First-principles data

[r²SCAN] 3C-SiC (F-43m), Ca substitutional on Si, charge +1, 3 unpaired electrons: Ca self-force constant along the softest principal axis = 11.6 eV/Å², middle eigenvalue of the on-site force-constant matrix of Ca = 11.6 eV/Å², largest eigenvalue of the on-site force-constant matrix of Ca = 11.7 eV/Å²